[DFT-r2SCAN] Tl2Ga2Se3S (space group Fmm2): net magnetic moment μ = 0.0 Bohr magnetons per atom
[DFT-r2SCAN] Ba2C19Mg6Sc10SiZr14 (space group No. 164): net magnetic moment μ = 0.0 Bohr magnetons per atom
[DFT-r2SCAN] rock-salt ThN (space group Fm-3m): net magnetic moment μ = 0.0 Bohr magnetons per atom
[DFT-r2SCAN] HgS3Si (space group No. 62): net magnetic moment μ = 0.0 Bohr magnetons per atom
[DFT-r2SCAN] KN18Si6W7 (space group No. 12) (remark: the magnetic order is undecided): net magnetic moment μ = 0.0 Bohr magnetons per atom
[r2SCAN+U] MoO7Si2 (space group No. 46): net magnetic moment μ = 0.0 Bohr magnetons per atom
[r2SCAN+rVV10] CsLa2NaSb8Th5 (space group No. 10): net magnetic moment μ = 0.0 Bohr magnetons per atom
[r2SCANh] Ca7MgO16Zn8 (space group No. 1): net magnetic moment μ = 0.0 Bohr magnetons per atom
[r2SCAN+U] Mg6NiO8 (space group No. 225): net magnetic moment μ = 0.0 Bohr magnetons per atom
[DFT-r2SCAN] As4Ir2SnTe (space group No. 58): net magnetic moment μ = 0.0 Bohr magnetons per atom
[DFT-r2SCAN] Cs2O4Te (space group No. 62): net magnetic moment μ = 0.0 Bohr magnetons per atom
[HSEsol] cubic pyrochlore Ca2O7Ta2: net magnetic moment μ = 0.0 Bohr magnetons per atom